Computed values

HSE06 predicts that Ti5GeSi2 in No. 69 has a density of states within about 0.4 eV of the Fermi energy of 0.722 states/eV per atom. LDA gives a 2D slab of rhombohedral WS2 (4-layer-thick film) (remark: doubtful) an electron affinity of 4.4 eV. HISS+SOC gives the (110) surface of TaCuZn2 in P4mm (7.9 Å film) a vacuum work function of 4.4 eV. LDA predicts that the zirconium titanium vanadium selenide ZrTiVSe6 in No. 8 has a magnetization M of 0.1 μB per atom. r2SCAN gives a Sn_Bi center in intermetallic Ba2Bi in No. 139 (1 in every 10 substituted) a substitution energy E_sub of 0.8 eV. PBEsol predicts that a (010) slab of strontium indium aluminum silicide Sr3InAlSi2 in No. 44 (thickness t = 4.8 Å) has a vacuum work function of 2.4 eV. r2SCAN+SOC gives the (11-20) surface of PrTlTe2 in R-3m (4.5 Å film) a largest local magnetic moment (spin contribution) of 1.953 μB and a maximum on-site orbital magnetic moment (absolute value) of 0.421 μB. PBEsol gives a Sn_Zn center (6-fold site) in intermetallic Y2AuZn5 in No. 11 (1 in every 20 substituted) a substitution energy E_sub of -0.2 eV.